DFT (PBEsol) predicts that the (10-10) facet of AuS (gold monosulfide) (space group P63mc, no. 186) (13.2 Å thin film) has an electronic DOS in a window of about ±0.2 eV centered on the Fermi energy of 0.692 states/eV per atom.
DFT (PBE) predicts that the (110) facet of Ta-Re compound TaRe2 (space group I4/mmm, no. 139) (11.1 Å thin film) has an electronic DOS in a window of about ±0.2 eV centered on the Fermi energy of 0.890 states/eV per atom.
DFT (PBE) gives the (100) facet of Nb3B2 (niobium boride) (space group P4/mbm, no. 127) (6.2 Å thin film) an electronic DOS in a window of about ±0.2 eV centered on the Fermi energy of 0.853 states/eV per atom.
PBEsol+D3 predicts that alpha-tin monoxide has an electronic DOS in a window of about ±0.2 eV centered on the Fermi energy of 0.042 states/eV per atom.
When Fe2As (P4/nmm) is measured, the ordered moment is 2.05 μB (for Fe, 290 K, Fe II site). r2SCAN meta-GGA predicts that Fe2As (space group P4/nmm) has an electronic DOS in a window of about ±0.2 eV centered on the Fermi energy of 0.757 states/eV per atom, a spin polarisation near the Fermi level of -32.68 % and a maximum local spin moment of 2.745 μ_B.
DFT-LDA predicts that Ni2B (space group I4/mcm) has an electronic DOS in a window of about ±0.2 eV centered on the Fermi energy of 0.627 states/eV per atom.
DFT (PBEsol) predicts that SnCdTe2 (tin cadmium telluride) (space group R-3m, no. 166) has an electronic DOS in a window of about ±0.2 eV centered on the Fermi energy of 0.276 states/eV per atom and a mean carrier speed at the Fermi energy of 6.376 10⁵ m/s.
WC gives the (11-20) surface of CuAl (space group R-3m) (6.9 Å film) (remark: doubtful) an electronic DOS in a window of about ±0.2 eV centered on the Fermi energy of 0.342 states/eV per atom.